triclinic C23H11F5O2S2 (P-1, no. 2) | rVV10 | formation energy from the elements -0.30 eV atom⁻¹
tetragonal LaZnAl2Ga (I4mm, no. 107) | r2SCAN-L | DOS within ~0.2 eV of EF 0.297 states/eV per atom
monoclinic NbMoCr3C2 (Cm, no. 8), +2% uniaxial strain along [001], other dimensions held | hybrid DFT (HSE06) | strain energy 4.847 meV atom⁻¹ | uniaxial stress σ (positive in tension) 7.227 GPa
monoclinic GeGaF5 (C2/c, no. 15), on the lattice of SnGaF5 | DFT-PBEsol | average nearest-neighbor distance ⟨dNN⟩ 1.918 Å | Ge-site bond length averaged over the 4 nearest neighbours 2.088 Å
monoclinic MnAu6Zn (C2/m, no. 12) | DFT (LDA) | calculated bandgap energy 0.00 eV
orthorhombic MnFePtNi5 (Amm2, no. 38) | DFT-PBEsol | lowest zone-center optical phonon frequency (negative if imaginary) 127.8 1/cm
monoclinic C8H24In2N2 (P21/c, no. 14) | HSE06+D3 (remark: doubtful: two programs disagree under rVV10) | lattice constant a 7.372 Å | b lattice parameter 12.99 Å | length of lattice vector c 7.256 Å
orthorhombic SrIn (Cmcm, no. 63) | DFT (r2SCAN) | B0 29 GPa
hexagonal BaHTeI (P63mc, no. 186) | MS-B86bl | formation energy from the elements -1.06 eV atom⁻¹
tetragonal Nb5Ag2 (I4/mmm, no. 139) | PET-OMat-S (machine-learned potential) | volume per atom 18.2 Å³ per atom
Rb2ZnHgF6 (Fm-3m) | GW (G₀W₀@HSE06) | calculated smallest direct gap 5.363 eV
triclinic C6H14F2N2O10Sn2 (P-1, no. 2), at 3 GPa | GLLB-SC (remark: doubtful) | electron effective mass m* 3.48 m0
cubic Mn2Co21B6 (Fm-3m, no. 225), -0.75% biaxial strain in the (001) plane | DFT (r2SCAN) (remark: doubtful) | strain energy -1.605 meV atom⁻¹ | average in-plane stress (tensile positive) -2.163 GPa
orthorhombic WPt6Ti5 (Cmmm, no. 65), on the lattice of WRu6Ti5 | DFT (r2SCAN) | DOS within ~0.4 eV of EF 0.854 states/eV per atom
SrCaPd2CuGe3 (P1), -1% uniaxial strain along [001] | PBEsol+DMFT | largest screened d-shell local moment in the paramagnetic phase 0.019 μ_B | largest instantaneous d-shell magnetic moment 0.697 μ_B | quasiparticle mass enhancement factor m*/mb 1.008
tetragonal CsCdCl2Br (P4/mmm, no. 123) | DFT (LDA) | isotropic shear modulus μ (Hill approximation) 17.42 GPa | Young's modulus E in the Hill approximation 45.79 GPa | elastic stiffness coefficient c11 75.29 GPa | elastic stiffness coefficient c12 27.56 GPa | elastic stiffness coefficient c13 22.36 GPa
ScSb3Se4Te2, sheet, +3% uniaxial strain in its plane, at right angles to a shortest lattice vector, other dimensions held | DFT-PBEsol (remark: doubtful) | ionisation energy 5.62 eV
fcc Ar (Fm-3m, no. 225), at 4.5 GPa | r2SCAN+D3(BJ) | volume per atom 25.5 Å³ per atom
triclinic N (P-1, no. 2), -0.75% uniaxial strain along [010] | DFT (LDA) | harmonic mean of the directional hole effective masses 4.926 m0
tetragonal MoNi2Si2 (I4/mmm, no. 139) | DFT-PBEsol (remark: without LO-TO splitting) | maximum zone-center phonon frequency (no LO-TO splitting) 575 1/cm
hexagonal ordered Si0.5Sn0.5 (P63mc, no. 186), +3% biaxial strain in the (0001) plane, other dimensions held | PET-OMAD-S (machine-learned potential) | lowest zone-center optical phonon frequency (negative if imaginary) 49.75 1/cm
CsIn4I5 (R-3m) | DFT-PBEsol (remark: doubtful) | static dielectric constant 17.7
UNiSb2 (P4/nmm) | DFT (r2SCAN) (remark: not the ground state; doubtful) | volume per atom 22.4 Å³ per atom
trigonal WTaCo8Al2 (P3m1, no. 156) | PET-OMat-S (machine-learned potential) | formation energy from the elements -0.17 eV atom⁻¹